{"formula": "CF2 on Si(100)(2×1) with a single OH and a single H on each dimer, the OH groups aligned on one side of the row", "case": "coverage 0.85 per nm², reacted: CHF2 (with H from the surface, on O)", "xc": "HSE06-D3//r²SCAN+rVV10", "remark": "not checked against measurements; other products may be lower", "reactive chemisorption energy, gas-phase reference (negative = exothermic) [eV]": -2.83}